rVV10 run on ordered Ta0.5Nb0.5MoS4 in Pmm2, Bi_Nb, 1-in-4 replacement finished: DOS within ~0.4 eV of E_F = 0.256 states/eV per atom
r2SCAN run on GdMnSi (gadolinium manganese silicide) in P4/nmm finished: DOS within ~0.4 eV of E_F = 0.655 states/eV per atom, electron spin polarization in an energy window around E_F = -23.11 %, largest local magnetic moment (spin contribution) = 6.928 μB